Computed values

[G0W0@ωB97X-D3(BJ)//ωB97X-D3(BJ)] gaseous WF5(OtBu), name: (tert-butoxo)pentafluorotungsten (remark: not checked against measurements): EB of occupied level 13 (numbered from the HOMO, degenerate levels grouped) = 16.4 eV, EB of occupied level 14 (numbered from the HOMO, degenerate levels grouped) = 17.4 eV, EB of occupied level 15 (numbered from the HOMO, degenerate levels grouped) = 17.4 eV, EB of occupied level 16 (numbered from the HOMO, degenerate levels grouped) = 17.9 eV, EB of occupied level 17 (numbered from the HOMO, degenerate levels grouped) = 18.2 eV, EB of occupied level 18 (numbered from the HOMO, degenerate levels grouped) = 20.4 eV
[G0W0@ωB97X-D3(BJ)//ωB97X-D3(BJ)] gaseous MnBr(CO)5, name: bromopentacarbonylmanganese (remark: not checked against measurements): EB of occupied level 13 (numbered from the HOMO, degenerate levels grouped) = 22.6 eV, EB of occupied level 14 (numbered from the HOMO, degenerate levels grouped) = 35.7 eV
[G0W0@ωB97X-D3(BJ)//ωB97X-D3(BJ)] gaseous AsCl2(NiPr2), name: dichloro(diisopropylamino)arsine: EB of occupied level 13 (numbered from the HOMO, degenerate levels grouped) = 14.2 eV, EB of occupied level 14 (numbered from the HOMO, degenerate levels grouped) = 14.5 eV, EB of occupied level 15 (numbered from the HOMO, degenerate levels grouped) = 14.9 eV, EB of occupied level 16 (numbered from the HOMO, degenerate levels grouped) = 15.3 eV, EB of occupied level 17 (numbered from the HOMO, degenerate levels grouped) = 15.9 eV, EB of occupied level 18 (numbered from the HOMO, degenerate levels grouped) = 16.8 eV